Calculated properties

compound	system	functional	remark	most-stable-site segregation energy, bulk NiAl same-site reference, negative when bound [eV]
substitutional Ti on the Ni site at the Σ7(321)[-111] symmetric tilt grain boundary in CsCl-type NiAl	number of solute atoms per unit GB area = 1.09 nm⁻²	RPBE	not checked against measurements	-1.01